Lu₃Te₂SeH₃ (R32) by DFT-r2SCAN (remark: doubtful) -> electron effective mass 0.23 m_e
MgCd2STe2 (Cm) by r²SCAN+D3(BJ)-ATM -> electron effective mass 0.16 m_e
NaLi₃C₄N₄ (Pm) by DFT-PBEsol -> electron effective mass 1.70 m_e
Sc₂CF₂ (R3̄m) by rev-vdW-DF2 -> electron effective mass 0.66 m_e
Sr4ZnCdO6 (C2/m) by DFT-PBEsol -> electron effective mass 0.39 m_e
TlSbTeO₆ (P312) by DFT-r2SCAN -> electron effective mass 0.39 m_e
BaSrIn₄O₈ (Pm) by DFT (LDA) -> electron effective mass 0.30 m_e
Cs₆RbKAu₄P₄ (Cm) by DFT-r2SCAN -> electron effective mass 0.42 m_e